Q: What does r2SCAN+rVV10 give for Sn$_{5}$Zn$_{3}$O$_{8}$ (P4mm, #99)?
A: The hole effective mass (harmonic mean over directions) is 1.549 mₑ.

Q: What does DFT-r2SCAN give for S substituting for O (S$_{\mathrm{O}}$) (2-fold site) in Rh$_{2}$HgPdO$_{6}$ (Cmmm, #65) (substitution level 1/18)?
A: The unit-cell edge length a is 7.335 angstrom, the b is 10.47 angstrom, the lattice parameter c is 3.092 angstrom, the average distance from the impurity site to the 2 nearest atoms is 2.172 angstrom and the change in average atomic volume is 3.012 %.

Task: estimate the DFT-r2SCAN result for ordered BaSe$_{0.5}$Te$_{0.5}$(110) (P4/mmm, #123) (10.1 Å thick layer).
Answer: specific surface energy 0.29 J/m²

Task: estimate the r2SCAN+D3(BJ)-ATM result for a neutral native Ga interstitial (Ga$_{\mathrm{i}}$) in GaTi$_{3}$C (Cmmm, #65) (30-atom supercell) (remark: doubtful: the average over energy may be far from the value at the Fermi level itself, and can even change the other way).
Answer: near-Fermi-level density of states (DOS, window half-width ≈ 0.4 eV) 0.599 states/eV per atom

Task: estimate the DFT-HSE06 result for B substituting for C (B$_{\mathrm{C}}$) (site 2 of 3) in NbSi$_{4}$C$_{5}$ (I$\bar{4}$m2, #119) (substitution level 1/25) (remark: doubtful: it includes the strain energy of another functional's geometry).
Answer: ΔE$_{sub}$ 1.38 eV

Task: estimate the HSEsol+SOC result for Rb$_{3}$OI (P6$_{3}$/mmc, #194).
Answer: calculated E$_{g}$ (direct) 2.016 eV

Task: estimate the DFT (LDA) result for AgNa$_{2}$AsS$_{4}$(100) (I$\bar{4}$, #82) (3.5 Å thick layer).
Answer: electron affinity χ 4.09 eV

Task: estimate the DFT-r2SCAN result for Si substituting for B in AlBN2 (P3m1) (1 in 9).
Answer: unit-cell edge length a 2.879 angstrom, lattice parameter c 4.684 angstrom, average distance from the dopant atom to the nearest neighboring atom 1.760 angstrom and change in average atomic volume 2.310 %